First-principles data

a single Au adatom at a close-packed step of Mo(110) by RPBE → energy change on moving from the terrace to the foot of the step -0.275 eV
gaseous NI3⁺, doublet, cation of: nitrogen triiodide by ωB97X-D3(BJ) → q_Hirshfeld(N) -0.14 e, Hirshfeld charge on each I atom 0.38 e, Hirshfeld atomic spin population of nitrogen 0.50, Hirshfeld Nα − Nβ for each I atom 0.17